Formula; Symmetry; Method; Result
PbY₂Te; R3̄m, #166; r2SCAN+rVV10; energy of formation -1.21 eV per atom
Ga₃OsU; Pm3̄m, #221; DFT-r2SCAN; "density 12.08 g/cm³; energy above competing phases -53 meV/atom; cohesive energy 4.85 eV/atom; states at Fermi level 0.31 per eV per atom"